DFT results

C₄H₈MnN₂O₆ (space group C2/c) | HSE06 | maximum absolute local magnetic moment on Mn (atomic-sphere integration): 4.29 Bohr magnetons
Ba₂TmCu₃O₆ (space group P4/mmm) | HSE06 (remark: 4f moments left out) | maximum absolute local magnetic moment on Cu (atomic-sphere integration): 0.67 Bohr magnetons
CuSbBO₅ (space group C2/c) | HSE06 | maximum absolute local magnetic moment on Cu (atomic-sphere integration): 0.74 Bohr magnetons
AgNi₂GaF₈ (space group Cmmm) | HSE06 | maximum absolute local magnetic moment on Ni (atomic-sphere integration): 1.76 Bohr magnetons